* ordered Ga₀.₅Al₀.₅Te (#160): HSE06 calculated band gap 1.43 eV
* Ca₃TeBr₄ (#164): r²SCAN+D3 calculated band gap 2.94 eV